| Crystal | Symmetry | System | Method | Remark | ¹⁸⁹Os HFC constant a$_{iso}$ [MHz] |
|---|---|---|---|---|---|
| monoclinic HfO2 | P21/c | Os on Hf's site, charge -3, spin 1/2, about C1 symmetry, nucleus: Os with 4 O at 1.97 to 2.09 Å and 1 Hf at 2.62 Å, part of the defect and with the most spin | PBEsol on HSE06 geometries | transition-metal guests' couplings missed their lab check; this charge is never the stable one; much of the isotropic part may be the PAW potential's error; the PAW potential made test molecules' isotropic parts too large; the orbital term is left out, and may be large; the isotropic part lacks core polarization | -174 |